Simulation summary

Calculations on a Ga atom (with a share of the trapped electrons; neighbours O at 1.88, 1.88 and 2.07 Å; nearest metal In at 2.72 Å; 1.45 Å from the defect) at an O vacancy (charge 0; the missing O was bonded to 2 In and 1 Ga; nearest metals Ga at 1.5 Å, In at 2.4 Å, In at 2.5 Å, Zn at 2.9 Å and Ga at 2.9 Å) in amorphous indium gallium zinc oxide with an atomic ratio of In:Ga:Zn = 2:3:1 with HSE06 on r²SCAN geometries (remark: such values missed their lab check; a learned potential made the glass) yield a ⁷¹Ga C_Q of 23.5 MHz and an electric field gradient asymmetry parameter of 0.12.